Calculated properties

Formula & Symmetry & Case & Theory & Result \\
\hline
Ti$_3$Se$_2$Te$_4$ & No. 156 & - & PBE+D3(BJ) & density of states within about 0.4 eV of the Fermi level 0.463 states/eV per atom \\
PbSiSe$_3$ & No. 160 & - & LDA & density of states within about 0.4 eV of the Fermi level 0.236 states/eV per atom \\
Mo$_5$W$_3$N$_8$ & No. 156 & - & SCAN & density of states within about 0.4 eV of the Fermi level 0.345 states/eV per atom \\
Mo3IrO8 & R-3 & neutral Mo vacancy, 24-atom cell & PBE & density of states within about 0.4 eV of the Fermi level 0.416 states/eV per atom; spin polarisation near the Fermi level 24.20 %; net spin moment of the cell 2.741 μB; largest spin moment on one atom 0.651 μB \\
AuLi$_2$P & No. 194 & zinc-on-lithium substitution, 1 in 16 & WC & density of states within about 0.4 eV of the Fermi level 0.126 states/eV per atom \\
WNbSe$_4$ & No. 187 & neutral niobium monovacancy, 54-atom cell & optB88-vdW & density of states within about 0.4 eV of the Fermi level 0.340 states/eV per atom \\
Hf2CN & P4/mmm & - & SCAN & density of states within about 0.4 eV of the Fermi level 0.208 states/eV per atom; energy of mixing from HfN and HfC in the Fm-3m structure -72.58 meV/atom \\
MoWN$_2$ & No. 194 & neutral molybdenum-on-tungsten antisite, 32-atom cell & LDA & density of states within about 0.4 eV of the Fermi level 0.408 states/eV per atom \\
TiZr$_2$N$_3$ & No. 164 & - & r2SCAN & density of states within about 0.4 eV of the Fermi level 0.337 states/eV per atom \\
IrTiO$_4$ & No. 65 & chlorine-on-oxygen substitution (next to 1 Ir and 2 Ti), 1 in 16 & PBEsol & density of states within about 0.4 eV of the Fermi level 0.344 states/eV per atom \\
Nb$_2$TaN$_3$ & No. 187 & selenium-on-nitrogen substitution (next to 6 Nb), 1 in 12 & PBEsol & density of states within about 0.4 eV of the Fermi level 0.126 states/eV per atom \\
WSiGe & No. 59 & zirconium-on-tungsten substitution (next to 4 Ge and 6 Si), 25% Zr & PBE & density of states within about 0.4 eV of the Fermi level 0.265 states/eV per atom \\
W$_3$GeSi$_5$ & No. 42 & - & LAK & density of states within about 0.4 eV of the Fermi level 0.100 states/eV per atom \\
CuAl7 & Cmmm & - & PW91 & density of states within about 0.4 eV of the Fermi level 0.372 states/eV per atom \\
rock salt TaC & No. 225 & neutral carbon monovacancy, 32-atom cell & LAK & density of states within about 0.4 eV of the Fermi level 0.294 states/eV per atom \\
AgCu & P4/nmm & Cd substituting for Cu, 25% Cd & LDA & density of states within about 0.4 eV of the Fermi level 0.270 states/eV per atom \\